According to PBEsol, Bi substituting for Mg in MgB4 in Pnma (1 in 8) has a calculated HOMO-LUMO energy gap ΔEHL of 0.000 eV.

At the PBEsol level, Sn substituting for Sb in In4PAsSb2 in P-4m2 (1 in 8) shows a calculated HOMO-LUMO energy gap ΔEHL of 0.000 eV.